Computed values

At the MACE-MPA-0 (machine-learned potential) level, the (110) surface of wolframite-type ScTaO4 (P2/c) (7.3 Å film) shows a surface formation energy of 1.23 J m⁻².
According to HSE06, the (100) surface of orthorhombic Al3 Cu1 Pt4 (Fmmm, #69) (thickness t = 5.9 Å) (remark: doubtful: it includes the strain energy of another functional's geometry) has a surface formation energy of 1.81 J m⁻².
At the MACE-MPA-0 (machine-learned potential) level, the (100) surface of tetragonal Ga2 Ti5 Zn1 (I4/mmm, #139) (thickness t = 7.9 Å) shows a surface formation energy of 1.61 J m⁻².
According to r²SCAN, the (110) surface of Au5CuBi4 (I4) (6.1 Å film) (remark: doubtful) has a surface formation energy of 0.39 J m⁻².
At the PBEsol level, the (10-10) surface of CoAl6Ge2 (P-62m) (23.0 Å film) shows a surface formation energy of 0.91 J m⁻².
At the rev-vdW-DF2 level, the (10-10) surface of hexagonal Mo1 Si1 Ta1 (P-62m, #189) (thickness t = 6.0 Å) (remark: doubtful: it includes the strain energy of another functional's geometry) shows a surface formation energy of 2.99 J m⁻².
According to SevenNet-l3i5 (machine-learned potential), the (110) surface of Zr4PdAg (P4/mmm) (9.3 Å film) has a surface formation energy of 1.23 J m⁻².
At the HSE06 level, the (110) surface of RbLiO (Pnma) (9.2 Å film) (remark: doubtful: it includes the strain energy of another functional's geometry) shows a surface formation energy of 0.54 J m⁻².